DFT results

- 4H-silicon carbide, complex of antisite C on the Si sublattice and a substitutional vanadium impurity at the Si site, 4H polytype, charge +1, Cs symmetry, local vibrational mode: the 5th highest of 6 found about its light atoms, mostly of atoms other than the defect's C, in a phonon gap: r2SCAN (remark: the defect has a further local mode, which wasn't calculated) fractional contribution to the mode's kinetic energy from one C neighbor 1.67 Å from the defect C (top contributor of 2 such neighbors) 0.38, fraction of the mode's kinetic energy on one C atom 1.68 Å from the defect C atom 0.24, fractional contribution to the mode kinetic energy from the lesser contributor of 2 carbon atoms 1.67 Å from the defect's carbon 0.10, fraction of the mode's kinetic energy on one C atom 1.66 Å from the defect C atom 0.02
- RhCl3 adsorbed on Si-terminated MnP-type RhSi(011) (axes b < a < c) precovered with 7.6 CH3 per nm², supercell area of 1.58 nm²: RPBE//rev-vdW-DF2 (remark: the same calculation in rev-vdW-DF2 missed its lab check on clean surfaces; the layer rearranges into a higher form than its reference, and a lower one may exist; an adsorbed state may be short-lived; it may split as it lands; the search may have missed a lower arrangement of the layer) ΔE_ads relative to the clean surface (positive = weaker adsorption) 3.54 eV
- near-interface Si dangling bond with three Si back-bonds at Al2O3/Si(001), 0.5 Å into the Si from interface 2, the lower (001) face of Si against Al2O3, total charge +1, reaction: Si-H → bare Si + H in a nearby bond: r2SCAN (remark: one path at one site in one model; the same calculation in HSE06 missed its lab check) TS energy w.r.t. neutral passivated site + h⁺ at E_VBM(Si) 2.41 eV, relative energy of the final state, referenced to the neutral passivated site and a Si VBM hole 1.76 eV
- α-germanium, point defect Hg_Ge, at the measured lattice, charge 0, spin 1, about C3v symmetry, nucleus: Ge with 4 Ge at 2.44 to 2.46 Å, 4.01 Å from the atom with the most spin, mean of 6 alike: HSE06 (remark: the ground state is unsure; probably depends on the cell's size; sensitive to the k-mesh; the isotropic part lacks core polarization) ⁷³Ge Fermi contact hyperfine interaction -0.38 MHz, anisotropic ⁷³Ge hyperfine coupling constant b (A∥ = a + 2b) -1.03 MHz
- titanium monosilicide (TiSi) [Pnma, No. 62], point defect He_i, lowest-energy site, He coordinated by 4 Ti and 2 Si: r2SCAN shortest He-Ti interatomic distance 1.87 Å, shortest He-Si interatomic distance 2.33 Å, shortest distance from He to any Ti site of the undistorted host lattice 1.80 Å
- gaseous RhH(EtCp)Br(CO): ωB97X-D3(BJ) total dipole moment 5.52 D
- baddeleyite (zirconia), nearest-neighbor Cl_O–Ga_Zr pair, charge -1, spin 1/2, on the O site with 3 Zr at a mean 2.09 Å, about C1 symmetry, nucleus: Zr with 7 O at 2.07 to 2.27 Å, 3.18 Å from the atom with the most spin: HSE06 (remark: not checked against measurements; this charge is never the stable one) ⁹¹Zr quadrupole coupling constant CQ -11.8 MHz, η_EFG 0.52
- reaction intermediate of Rh(CH2CHCH2)3 + Zn(C2H5)2 → Rh(CH2CHCH2)2(C2H5) + Zn(CH2CHCH2)(C2H5) (ligand exchange, gas phase), S = 0, old bonds retained and new bonds formed, not on the reaction path: r²SCAN-D4//ωB97X-D3(BJ) (remark: not checked against measurements) H − H(separated reactants) at 298 K -3.0 kJ/mol
- β-Si3N4(0001) with 6.0 NH2 and 6.0 NH per nm², reaction N-H* + Ta(NtBu)(NEt2)3 → N-Ta(NHtBu)(NEt2)3* (addition across a double bond), 1.50 nm² cell: RPBE//r²SCAN+rVV10 (remark: not checked against measurements) reactant adsorption energy (negative if bound) 0.61 eV, product energy relative to the isolated reactants 3.25 eV, reaction energy from the separated reactants to the product, at the best site found 2.57 eV
- V_N–F complex near the Si3N4/polar GaN interface, 5.1 Å inside the a-Si3N4 layer, measured from interface 1 with the Ga-face (0001) of GaN: r2SCAN (remark: one site in one model; shallow levels aren't counted) charge state stable throughout the band gap of GaN 2 e
- PbZr0.5Ti0.5O3(001) thin-film capacitor (polar tetragonal P4mm phase) with Rh-terminated RhAl(001) electrodes at zero bias (short circuit), 16 cation planes thick, ending in (Zr,Ti)O2 below and PbO above, ordered alloy, CsCl-type RhAl strained to fit the film, abrupt single-domain model: RPBE on r²SCAN+rVV10 geometries (remark: not checked against measurements; the electrode is strained by up to 5.2%; a band edge is near the Fermi level in r2SCAN+rVV10, so carriers may spill into the film) ferroelectric modulation of the two-interface mean electron barrier (P↑ minus P↓) 0.44 eV
- amorphous In-Ga-Zn-O (In:Ga:Zn = 1:1:4), In atom (bonded to 4 O and 1 H; to 5 O without the defect; 1.90 Å from the defect) at an O vacancy holding one H (charge +1; as H on metal; the missing O was bonded to 2 In and 2 Zn; nearest metals In at 1.9 Å, Zn at 2.0 Å, Zn at 2.2 Å, In at 3.0 Å and Ga at 3.0 Å): r2SCAN (remark: such values missed their lab check, which had only other elements; a learned potential made the glass) indium-115 quadrupolar coupling C_Q 193 MHz, quadrupolar asymmetry 0.82
- Mn on B's site in free-standing monolayer h-BN: rev-vdW-DF2 (remark: depends on the cell's size; not checked against measurements) formation energy when neutral (from α-Mn and α-B) 5.72 eV
- alpha-quartz SiO2 [P3221], Zr on Si's site next to Zr on Si's site, charge -1, spin 1/2, about C1 symmetry, nucleus: Zr with 4 O at 1.93 to 1.97 Å, part of the defect, 3.06 Å from the atom with the most spin: r²SCAN on HSE06 geometries (remark: hardly checked against measurements for such a metal; a lower, rearranged state exists; the orbital term is left out, and may be large; the isotropic part lacks core polarization; in a test radical the isotropic part was over 25% off the all-electron value) ⁹¹Zr anisotropic hyperfine coupling constant b (A∥ = a + 2b) -14.6 MHz
- outward diffusion of H at the Co/Si-terminated CoSi2(110) surface, the most weakly bound atom of an adsorbed layer of 9.9 H atoms/nm² (8 per cell), with the others left on the surface, from its most stable site up to 2.15 Å deep to that on the surface: RPBE on rescaled rev-vdW-DF2 geometries (remark: not checked against measurements; the saddle leads to a state with another adatom moved) overall barrier height excluding zero-point energy 0.08 eV
- the first intermediate in the aqueous cleavage of the Si-N bond of SiF3-NHSiF3 (a cluster model of silicon nitride) by water (helped by H3PO4), 3 further explicit waters, etchant at 1 mol/L, associative path; at this point: adduct: ωB97M-V/SMD//B3LYP-D4 Si(central)–N(leaving) Wiberg index 0.72, IAO atomic charge at the Si centre 2.00 e, IAO charge on the leaving N -1.22 e, Si-O WBO (newly formed bond) 0.58
- zinc-blende GaAs [F-43m], Sn on As's site, charge 0, spin 1/2, about C1 symmetry, nucleus: Sn with 4 Ga at 2.54 to 2.65 Å, part of the defect and with the most spin: HSE06 (remark: probably depends on the cell's size; sensitive to the k-mesh; rough, as it's sensitive to the k-mesh; the isotropic part lacks core polarization) isotropic ¹¹⁹Sn hyperfine coupling constant A_iso 185 MHz, anisotropic ¹¹⁹Sn hyperfine coupling constant b (A∥ = a + 2b) -239 MHz
- one F atom on substrate-free graphene with a hexagonal six-vacancy cluster and N_C substitutions at its 6 rim sites: r²SCAN+rVV10 (remark: not checked against measurements; roughly relaxed, and needn't be a minimum or a saddle) ΔE vs free atom at the neck of the widest channel -0.29 eV
- polar orthorhombic hafnium oxide [Pca2_1, No. 29], point defect C_O, O site, CN = 4 (Hf), d_avg = 2.18 Å, M = 0 μB (q = +4), 1 μB (q = +3), metastable at q = +4: HSE06 (remark: it has rearranged away from the named sites; such barriers missed their lab check, and real ones can be far lower) electron capture barrier from Marcus theory (initial charge state +4) 0.76 eV, classical thermal barrier for hole capture from the 1D configuration-coordinate model, starting charge state +3 0.17 eV, Marcus barrier for hole capture in charge state +3 0.13 eV
- amorphous Ga-Zn mixed oxide with a molar Ga-to-Zn ratio of 1:1, Zn atom (neighbours O at 1.90, 1.97 and 2.05 Å; H at 1.65 Å; nearest metal Zn at 2.99 Å; 1.65 Å from the defect) at interstitial H (charge -1; as H on metal; nearest metals Zn at 1.6 Å, Zn at 1.8 Å, Ga at 2.8 Å, Zn at 2.9 Å and Zn at 2.9 Å): LAK ΔSCF on r²SCAN geometries (remark: not checked against measurements; a learned potential made the glass; usually not the lowest form at this charge; without the cell's charged background, about 0.2 eV higher per unit of positive charge) Zn 2p BE shift vs. mean Zn BE of the defect-free film -0.48 eV
- elementary step BH2F* + * → BHF* + H* on Rh(100): RPBE//rev-vdW-DF2 (remark: no saddle, as the path falls straight to the products; further bonds break past the saddle) barrier along the proposed path, relative to the adsorbed reactant 0.00 eV, apparent activation energy along the proposed path, relative to the reactant in the gas phase 0.04 eV
- reaction Ir(MeCp)(chd)* → Ir(cyclo[C(CH2)CHCHCHCH])(chd)* + H* on Ir(211) precovered with 7.7 O per nm², 1.82 nm² cell, chd: 1,3-cyclohexadiene: harmonic transition-state theory on optB88-vdW//rev-vdW-DF2 (remark: the same calculation in rev-vdW-DF2 missed its lab check on clean surfaces' barriers; may be too fast, as any rise to the separated fragments isn't counted) base-10 logarithm of the reaction probability per incident gas molecule at 300 °C, if not blocked by the layer 0.0
- the reaction Mo(PhMe)2(g) + 20 CH3CH(CH3)OH(g) → Mo(s) + 20 CH3C(CH3)O(g) + 14 CH4(g): r²SCAN+rVV10//rev-vdW-DF2 (remark: this method missed its lab check, putting depositions too far uphill) electronic contribution to the reaction energy 0.05 eV, ΔrG at 200 °C, pi = 1 bar for every gas -12.72 eV, ΔrG at 300 °C, pi = 1 bar for every gas -14.98 eV, ΔrG at 400 °C, pi = 1 bar for every gas -17.23 eV
- gas-phase dissociative ionization e⁻ + W(CO)4(NMe3) → W(CO)3(NMe3) + CO⁺ + 2 e⁻: ωB97M-V//ωB97X-D3(BJ) (remark: not checked against measurements) thermochemical onset at 0 K 15.91 eV